{"compound": "gas-phase ion-pair formation e⁻ + AlMe2(iPr) → AlMe(iPr)⁺ + CH3⁻ + e⁻", "method": "PBE0-D3(BJ)//ωB97X-D3(BJ)", "remark": "not checked against measurements", "thermochemical reaction threshold ΔE(0 K) [eV]": 9.51}
{"compound": "gaseous Fe(dmbd)(CO)2", "system": "name: dicarbonyl(2,3-dimethylbutadiene)iron", "method": "B2GP-PLYP-D3(BJ)//ωB97X-D3(BJ)", "remark": "not checked against measurements; a ground state's spin is unsure; spin-contaminated", "ionization energy without geometry relaxation [eV]": 7.50, "adiabatic IE [eV]": 6.11, "electron affinity (vertical) [eV]": 0.80, "electron affinity E(optimized neutral) − E(optimized anion) [eV]": 1.96}
{"compound": "polar o-Hf0.5Zr0.5O2 with 3.12% of the cations replaced by Ba and 1.56% of the O sites left vacant as compensation", "system": "(001) film at +2% biaxial strain, one quasi-random Zr16Hf15BaO63 cell, single domain, axis 1 the long one and 3 along the polarization as counted from fluorite", "method": "LDA", "remark": "not checked against measurements", "stiffness coefficient C44 [GPa]": 84, "stiffness coefficient C55 [GPa]": 76, "stiffness coefficient C66 [GPa]": 104}
{"compound": "2H-molybdenum disulfide", "system": "Ge dopant on a S site", "method": "r²SCAN+rVV10", "germanium Bader net charge at a total defect charge of 0 [e]": 0.15, "germanium Bader net charge at a total defect charge of -1 [e]": 0.03, "germanium Bader net charge at a total defect charge of -2 [e]": -0.04}